Calculated properties

Crystal, Case, Theory, Remark, "Change in enthalpy on reaction, ΔH, at 298 K [eV]"
reaction Ir(MeCp)(cod)(g) + 75/2 O3(g) → Ir(s) + 14 CO2(g) + 75/2 O2(g) + 19/2 H2O(g), "cod: 1,5-cyclooctadiene", ωB97M-V with measured sublimation enthalpies, this method missed its lab check, -151.94
the reaction MoO2F2(g) + 3 H2(g) → Mo(s) + 2 H2O(g) + 2 HF(g), -, ωB97M-V with measured sublimation enthalpies, this method missed its lab check, -1.18
reaction Ru(dmpd)2(g) + 3 CH3CH(CH3)OH(g) → Ru(s) + 3 CH3C(CH3)O(g) + 7 C2H4(g), "dmpd: 2,4-dimethylpentadienyl", ωB97M-V with measured sublimation enthalpies, this method missed its lab check, 3.69
reaction 3 IrCp(CO)2(g) + 5/3 Si3H8(g) → Ir3Si5(s) + 3 CpH(g) + 6 CO(g) + 31/6 H2(g), -, ωB97M-V with measured sublimation enthalpies and rev-vdW-DF2's formation energy of the solid, this method missed its lab check, -3.97
reaction Rh(EtCp)(cod)(g) + 30 H2O(g) → Rh(s) + 15 CO2(g) + 81/2 H2(g), "cod: 1,5-cyclooctadiene", ωB97M(2) with measured sublimation enthalpies, the same calculation in ωB97M-V missed its lab check, 12.61
WF₆(g) + 7/4 Si₂H₆(g) → WSi₂(s) + 3/2 SiF₄(g) + 21/4 H₂(g), -, ωB97M(2) with measured sublimation enthalpies and rev-vdW-DF2's formation energy of the solid, the same calculation in ωB97M-V missed its lab check, -7.48
reaction 2 Ni(EtCp)2(g) + 1/2 Si2Cl6(g) + 7/2 H2(g) → Ni2Si(s) + 4 EtCpH(g) + 3 HCl(g), EtCpH: 1-ethylcyclopentadiene, ωB97M(2) with measured sublimation enthalpies and rev-vdW-DF2's formation energy of the solid, the same calculation in ωB97M-V missed its lab check, 0.87
Ni(PF₃)₄(g)/Si₂H₆(g) process that deposits one formula unit of solid NiSi₂ and evolves 4 PF₃(g) and 3 H₂(g), -, ωB97M-V with measured sublimation enthalpies and rev-vdW-DF2's formation energy of the solid, this method missed its lab check, -0.53
reaction Sc(Me-amd)Cp2(g) + 3 Al(CH3)3(g) → Al3Sc(s) + 21/5 CpH(g) + 2 HCN(g) + 47/5 H2(g), "Me-amd: N,N'-dimethylacetamidinate", ωB97M-V with measured sublimation enthalpies and rev-vdW-DF2's formation energy of the solid, this method missed its lab check, 10.68
the reaction Ni(dmap)2(g) + SiH4(g) → NiSi(s) + 2 CH3N(CH3)CH2C(CH3)O(g) + 3 H2(g), dmap: 1-dimethylamino-2-propoxide, ωB97M-V with measured sublimation enthalpies and rev-vdW-DF2's formation energy of the solid, this method missed its lab check, -0.51
reaction Ti(CH3CH(CH3)O)4(g) + 3/2 [AlI3]2(g) + 5/2 H2(g) → Al3Ti(s) + 4 CH3C(CH3)O(g) + 9 HI(g), -, ωB97M(2) with measured sublimation enthalpies and rev-vdW-DF2's formation energy of the solid, the same calculation in ωB97M-V missed its lab check, 15.07
reaction CoCp2(g) + AlI3(g) + 5 H2(g) → CoAl(s) + 2 CH3CHCH2(g) + 2 C2H4(g) + 3/2 I2(g), -, ωB97M(2) with measured sublimation enthalpies and rev-vdW-DF2's formation energy of the solid, the same calculation in ωB97M-V missed its lab check, 1.55